1. CoPTa4 (I422): r²SCAN Re(ε) at 633 nm 3.7, Im(ε) at 633 nm 23
2. In3Pd12W (P4/mmm): r²SCAN formation enthalpy -0.4 eV per atom
3. Cu2Fe (I4/mmm): r²SCAN intraband plasma frequency 7.26 eV, root-mean-square Fermi velocity 7.04 ×10⁵ m/s, product of resistivity and mean free path 7.50 ×10⁻¹⁶ Ω m², smallest intraband plasma frequency 7.24 eV, plasma frequency along the direction where it is highest 7.28 eV, resistivity × MFP along the best axis 7.24 ×10⁻¹⁶ Ω m²
4. NbTaTiW (F-43m): r²SCAN (remark: metallic, and in good metals electrons carry most of the heat) ratio of bulk to shear moduli (K/G) 3.77, longitudinal wave velocity 4.61 km/s, speed of sound (transverse waves) 2.04 km/s, mean sound velocity vm 2.30 km/s, characteristic Debye temperature Θ 266 K, minimum lattice contribution to the thermal conductivity 0.73 W m⁻¹ K⁻¹